Q: What does r2SCAN give for Mo on Al's site at the antiphase boundary on (112) in RuAl (Pm-3m) (with a shift of 1/2[11-1], after sliding sideways from the ideal structure)?
A: The Bader charge of Mo (on the site nearest the fault plane) is 0.29 e, the distance from Mo to its nearest atom (on the site nearest the fault plane) is 2.532 Å, the Bader charge of Mo (far from the fault) is 0.90 e, the distance from Mo to its nearest atom (far from the fault) is 2.587 Å and the relaxation volume (far from the fault) is 3.2 Å³.